| formula | symmetry | case | theory | remark | result |
|---|---|---|---|---|---|
| SrCa2Ga9 | R-3m | - | DFT-PBEsol | - | DOS within ~0.4 eV of EF 0.419 states/eV per atom; highest phonon frequency at q = 0 for the cell used in the calculation 211.8 1/cm |
| Ca4GaP | P4/mmm, #123 | - | DFT-PBEsol | - | bulk elastic modulus 37 GPa |
| CdZn5Se4S2 | P31m, #157 | - | Stillinger-Weber (force field) | - | bulk elastic modulus 80 GPa |
| Ca2TiPt3Si4 | P-4m2, #115 | neutral Pt vacancy (4-fold site), 30-atom cell | DFT-r2SCAN | - | DOS within ~0.4 eV of EF 0.466 states/eV per atom |
| Li4UO5 | I4/m, #87 | (110) slab, 4.7 Å film | DFT-HSE06 | - | calculated band-gap energy 4.1 eV |
| 6R-tantalum(IV) sulfide | - | Se replacing Ta (site 2 of 2), 1 in 8 | vdW-DF-cx | - | DOS within ~0.4 eV of EF 0.405 states/eV per atom |
| K2BaMo2O8 | R-3m, #166 | neutral O vacancy (2-fold site), 26-atom cell, from the pure elements | DFT-HSE06 | doubtful: it includes the strain energy of another functional's geometry | defect formation energy 4.8 eV |
| HgC4N2H4Br2 | C2/m, #12 | neutral Br vacancy, 26-atom cell, from the pure elements | r2SCAN+D4 | doubtful: it includes the strain energy of another functional's geometry | defect formation energy 2.4 eV |
| B1 scandium monoselenide | - | (110) slab, 9.5 Å film | DFT-PBEsol | - | vacuum work function 3.2 eV |
| Nb3Mo3Si2 | R32, #155 | - | DFT (LDA) | - | DOS within ~0.4 eV of EF 0.462 states/eV per atom |
| Ca2Ir2In | P4/mbm, #127 | (100) slab, 6.9 Å film | DFT-r2SCAN | - | surface energy 1.1 J/m2 |
| Y2Pt6P | R-3m, #166 | (0001) slab, 22.7 Å film | DFT-HSE06 | - | DOS within ~0.2 eV of EF 0.235 states/eV per atom |